DFT results

| Compound | Functional | Remark | Result |
|---|---|---|---|
| TaRu(101) deposited on Ti$_{2}$AlN(10$\bar{1}$0) | r2SCAN+rVV10 | - | W$_{sep}$ 2.85 J/m^2; shortest interfacial contact distance 2.21 Å; work function difference (TaRu minus Ti$_{2}$AlN) 0.65 eV |
| Na$_{2}$O(110) covered by ThTe(110) | r2SCAN+rVV10 with HSE06 band edges | this method failed a lab check: a barrier's change between two metals on one substrate | barrier height Φ$_{Bn}$ -0.22 eV; barrier height Φ$_{Bp}$ 3.82 eV |
| YGe on GaN(0001) | r2SCAN | - | interfacial energy 1.04 J/m^2 |
| TiIr$_{3}$(110) deposited on MgB$_{7}$(001) | r2SCAN+rVV10 | this method failed a lab check: work of separation | W$_{sep}$ 3.93 J/m^2 |
| La5Si3 on Si(111), with segregated Zr | r2SCAN | - | interfacial energy -0.13 J/m^2 |
| VRh$_{3}$(110) deposited on La$_{2}$Si$_{2}$O$_{7}$(011) | r2SCAN+rVV10 | this method failed a lab check: work of separation | W$_{sep}$ 1.55 J/m^2 |
| a-Al$_{0.7}$La$_{0.3}$O$_{1.5}$ on a GaN substrate | dielectric-dependent PBE0 | a learned potential made the glass | computed E$_{g}$ of the dielectric 6.485 eV |
| monolayer PbI$_{2}$/Rh(111) interface | r2SCAN+rVV10 with HSE06 band edges | this method failed a lab check: a barrier's change between two contacts, against spectra | barrier height Φ$_{Bp}$ 2.415 eV |